At the DFT-PBE level, La3Mn2Co7Ga6 in Cmmm shows a unit-cell edge length a of 9.157 Å, a b of 16.04 Å and a unit-cell parameter c of 3.933 Å.